RhTaO4 (I41md) by PBEsol -> lowest Γ-point phonon frequency excluding acoustic modes (imaginary reported as negative) 119.0 cm⁻¹, isotropic average of the lattice thermal conductivity tensor at room temperature 13.74 W/(m·K), phonon thermal conductivity perpendicular to the c-axis at room temperature 13.56 W/(m·K), c-axis phonon thermal conductivity κph at room temperature 14.09 W/(m·K), mean κ_lat of the monoisotopic crystal at room temperature 13.75 W/(m·K)
Be₂CdZn₃Te₆ (P3m1), +4.5% shear strain between [1-100] and [11-20] by r2SCAN -> avg. NN distance rNN 2.562 angstrom, shortest Zn–neighbor distance in the first coordination shell 2.617 angstrom, d_max from Zn to its first coordination shell 2.645 angstrom
Ta₂V₄CN₂ (C2) by AM05 -> density of states within about 0.2 eV of the Fermi energy 0.473 states/eV per atom
TiTa2B4 (Immm) by PET-OMAD-S (machine-learned potential) -> lowest Γ-point phonon frequency excluding acoustic modes (imaginary reported as negative) 146.1 cm⁻¹